{"compound": "diamond cubic Si", "space_group": "Fd-3m", "system": "As on Si's site next to interstitial N, charge +1, spin 1/2, about C1 symmetry, nucleus: Si with 1 N at 1.74 Å and 3 Si at 2.29 to 2.63 Å, with the most spin", "method": "r2SCAN on HSE06 geometries", "remark": "this charge is never the stable one; the isotropic part lacks core polarization", "Fermi-contact hyperfine coupling a for silicon-29 [MHz]": -201, "A_dip(²⁹Si) (A∥ = A_iso + 2A_dip) [MHz]": -48.4}
{"compound": "elementary step CHCCHCHCC* + O* → CCCHCHCC* + OH* on Mo(110)", "method": "RPBE//rev-vdW-DF2", "remark": "not checked against measurements", "ΔE of reaction with adsorbates at infinite separation [eV]": 1.19}
{"compound": "antipolar orthorhombic Pbca Hf0.5Zr0.5O2 with a silicon cation fraction of 6.25%", "system": "clamped to the polar phase's (111) plane at +2% biaxial strain, in its own lowest orientation, one quasi-random Hf15Zr15Si2O64 cell", "method": "HSE06 on r2SCAN+rVV10 geometries", "remark": "not checked against measurements", "theoretical band gap (counting any defect levels) [eV]": 5.19}
{"compound": "isolated system of one neutral vanadium atom and one neutral chromium atom", "system": "lowest electronic state found, the interaction energy over the bare nuclei's repulsion", "method": "scalar-relativistic r2SCAN", "remark": "not checked against measurements; r2SCAN's free V atom has a configuration that isn't the lowest in CCSD(T)", "screening function at r = 0.8 Å": 0.0152, "screening function at r = 0.9 Å": 0.00964, "screening function at r = 1 Å": 0.00602, "screening function at r = 1.1 Å": 0.00356, "screening function at r = 1.2 Å": 0.00190, "screening function at r = 1.3 Å": 0.000863}
{"compound": "gas-phase reaction La(dmap)3 + H2O → La(OH)(dmap)2 + Hdmap", "system": "dmap: 1-dimethylamino-2-propoxo", "method": "PBE0-D3(BJ)", "imaginary frequency of the transition state (absolute value) [cm⁻¹]": 511, "transition-state O-H bond length (bond being broken) [Å]": 1.267, "transition-state La-O bond length (bond being broken) [Å]": 2.560, "TS O-H bond distance (bond being made) [Å]": 1.152, "TS La-O bond distance (bond being made) [Å]": 2.500}
{"compound": "monoclinic hafnium oxide", "space_group": "P21/c, No. 14", "system": "pair made of a carbon substitutional on oxygen and a zirconium substitutional on hafnium (C_O–Zr_Hf), charge +4, at a 3-fold site of O, C1 symmetry", "method": "HSE06 at r2SCAN's lattice", "average distance between the defect C atom and 2 neighboring O atoms [Å]": 1.303}
{"compound": "single Ru adatom on a single pseudomorphic layer of Al on Cu(111)", "method": "r2SCAN+rVV10", "remark": "this method missed its lab check on metal adatoms; the adatom is metastable, as it's lower once it enters or rearranges the surface; the adatom is partly embedded, or the surface buckles under it; the added element's arrangement is assumed", "adatom binding energy relative to the free atom (negative = bound) [eV]": -5.787}
{"compound": "gaseous RuF", "method": "PBE0-D3(BJ)", "remark": "spin-orbit coupling is treated only roughly", "electric dipole moment [D]": 4.41, "E_HOMO [eV]": -5.81, "theoretical H-L gap [eV]": 3.05, "vibrational zero-point energy [kJ/mol]": 3.3, "standard molar entropy S°_m(298 K) [J/(mol K)]": 240, "strongest infrared absorption peak, harmonic wavenumber [cm⁻¹]": 549}
{"compound": "SiH(CH3)3 on Ru(0001)", "method": "rev-vdW-DF2", "ΔZPE of adsorption [eV]": -0.02, "Bader charge on the adsorbate (net) [e]": 0.01, "ΔΦ (after minus before adsorption) at one adsorbate per 1.02 nm² [eV]": -0.47, "harmonic ν_max of the adsorbate [cm⁻¹]": 3041}
{"compound": "non-crystalline In–Ga–Zn oxide with [In]:[Ga]:[Zn] = 1:1:2", "system": "O atom (bonded to 4 Zn at 1.91 to 2.11 Å), defect-free, quenched sample 1", "method": "LAK on r2SCAN geometries", "remark": "such values missed their lab check; a learned potential made the glass", "¹⁷O C_Q [MHz]": 2.14}
{"compound": "loss of one H atom from adsorbed CH3N(C)CHCH2 to the Al/Co-terminated CoAl(110) surface, leaving CH3N(C)CHCH* and H*", "method": "RPBE//rev-vdW-DF2", "remark": "the program warned about an electronic state", "ETS − EIS, with the adsorbed reactant as initial state [eV]": 0.95}
{"compound": "surface reaction NH2(ads) → NH(ads) + H(ads) on C49-TiSi2(021) with Si termination (lattice parameters a < c < b)", "method": "rev-vdW-DF2", "remark": "not checked against measurements", "ΔE of reaction with adsorbates at infinite separation [eV]": 0.10}